Simulation summary

Calculations on the reaction CH3C(CH2)(CH3)NH2* → CH3C(CH)(CH3)NH2* + H* on Ru(0001) with rev-vdW-DF2 yield a TS C···H distance (bond cleavage) of 1.64 angstrom, a transition-state imaginary-mode wavenumber with immobile slab atoms, sign dropped of 804 cm^-1, a net adsorbate charge at the transition state from Bader analysis of -0.24 e and a zero-point energy correction to the forward activation energy of -0.12 eV. Calculations on CH3CH(ads) → CH2CH(ads) + H(ads) on the Rh(111) surface with rev-vdW-DF2 yield a TS C···H distance (bond cleavage) of 1.55 angstrom, a transition-state imaginary-mode wavenumber with immobile slab atoms, sign dropped of 840 cm^-1, a net adsorbate charge at the transition state from Bader analysis of -0.13 e and a zero-point energy correction to the forward activation energy of -0.10 eV. Calculations on the reaction Mo(N(CH3)2)* + O* → Mo(CH3NCH2)* + OH* on Mo(110) with rev-vdW-DF2 yield a TS C···H distance (bond cleavage) of 1.49 angstrom, a transition-state H–O distance for the bond being formed of 1.23 angstrom, a transition-state imaginary-mode wavenumber with immobile slab atoms, sign dropped of 1355 cm^-1, a net adsorbate charge at the transition state from Bader analysis of -1.35 e and a zero-point energy correction to the forward activation energy of -0.17 eV. Calculations on CH2CHCH(ads) → CH2CHC(ads) + H(ads) on the Ir(111) surface with rev-vdW-DF2 yield a TS C···H distance (bond cleavage) of 1.50 angstrom, a transition-state imaginary-mode wavenumber with immobile slab atoms, sign dropped of 799 cm^-1, a net adsorbate charge at the transition state from Bader analysis of -0.35 e and a zero-point energy correction to the forward activation energy of -0.12 eV. With rev-vdW-DF2, we obtain for the surface reaction CH2CHCC* → CHCHCC* + H* on the Si-terminated PtSi(011) surface (axes b < a < c) a TS C···H distance (bond cleavage) of 1.56 angstrom, a transition-state imaginary-mode wavenumber with immobile slab atoms, sign dropped of 1027 cm^-1, a net adsorbate charge at the transition state from Bader analysis of -1.45 e and a zero-point energy correction to the forward activation energy of -0.18 eV.